Calculated properties

Formula; Symmetry; Case; Method; Result
WZrS₄; -; nanosheet; DFT (PBE); formation energy -1.0 eV/atom
MnAuNiIn; F-43m; -; MACE-MPA-0 (machine-learned potential); cell volume per atom 16 Å3/atom
tetragonal HfZrGeSiO₈; I-4, No. 82; -2.4% [001] uniaxial strain, lateral dimensions fixed; PET-MAD-S 1.6 (machine-learned potential); "strain energy Es 6.545 meV per atom; uniaxial tensile stress (negative in compression) -9.038 GPa"
tetragonal Fe₆CoPt; P4/mmm, No. 123; -; PET-OMat-S (machine-learned potential); "G_Hill 71.46 GPa; Hill-averaged Young's modulus 187.5 GPa; elastic modulus C11 281.3 GPa; elastic modulus C12 68.86 GPa; elastic modulus C13 143.8 GPa; elastic modulus C33 217.8 GPa"
BSb; -; nanosheet; LAK; lowest ω_opt(Γ) (< 0 if imaginary) 77.49 cm-1
PdS2; P-3m1; at 3 GPa; DFT (PBEsol); density of states N(E) averaged over approximately EF ± 0.2 eV 0.344 states/eV per atom
tetragonal Ca₂ScVO₆; I4/m, No. 87; +1% (001) biaxial strain; r²SCAN+rVV10; cell volume per atom 11 Å3/atom
LaNiIn2; Cmmm; -; r²SCAN+rVV10; density of states N(E) averaged over approximately EF ± 0.2 eV 0.624 states/eV per atom